DFT results

| Crystal | Symmetry | System | experiment | Theory | Remark | Result |
|---|---|---|---|---|---|---|
| hexagonal diamond (carbon) | - | ε_biax = +1.6% in the (0001) plane | C (diamond, Fd-3m): hole mass = 1.1 m_e (single crystal, 1e+16 carriers per cm³, 300 K, type IIb, p-type, optical) | revPBE+D3(BJ) | - | mh* (harmonic average over directions) 0.456 m0; E_strained − E_unstrained 11.43 meV per atom; average of the two in-plane principal stresses (tension taken as positive) 19.70 GPa |
| silver bismuth chloride AgBiCl4 | - | atomically thin sheet, uniaxial strain of +1% parallel to the shortest primitive vector | - | GGA-PBE | doubtful | mh* (harmonic average over directions) 1.660 m0 |
| calcium vanadium oxide Ca3VO4 | Pm-3m, cubic | - | - | GGA-PBEsol | - | mh* (harmonic average over directions) 3.334 m0; polycrystalline shear modulus in the Voigt-Reuss-Hill approximation 88.48 GPa; Young's modulus (Voigt–Reuss–Hill average) 216.5 GPa; maximum local spin moment 2.174 μ_B; Voigt-Reuss-Hill Poisson ratio ν_VRH 0.223; vL (polycrystal) 7.941 km/s |
| B2InP3 | R3, rhombohedral | - | - | GGA-PBEsol | - | mh* (harmonic average over directions) 0.339 m0 |
| GaAl2PAs2 | Cm | -2.25% biaxial strain in the (001) plane | - | GGA-PBE | - | mh* (harmonic average over directions) 0.227 m0; E_strained − E_unstrained 9.987 meV per atom; average of the two in-plane principal stresses (tension taken as positive) -3.166 GPa |
| barium strontium titanium oxide Ba2SrTi3O9 | Cmmm, orthorhombic | - | - | revPBE | doubtful | mh* (harmonic average over directions) 1.141 m0 |
| BiGa2SbTe6 | - | atomically thin sheet | - | GLLB-SC | - | mh* (harmonic average over directions) 0.944 m0 |
| yttrium gallium aluminum nitride YGaAl4N6 | Cm, monoclinic | biaxially strained by +1% in the (001) plane, cell otherwise fixed | - | GGA-PBE | doubtful | mh* (harmonic average over directions) 2.215 m0 |